Calculated properties

MS0 gives the (1 0 0) facet of Cd2BeSeTe2 (I-4m2, No. 119) (4.2 Å thick) a calculated band gap of 1.99 eV.
DFT-PBEsol gives a gold-on-platinum substitution (Au_Pt) in Pd2PtGe4 (R-3m, No. 166) (1/4 substitution) a substitution energy of 0.92 eV.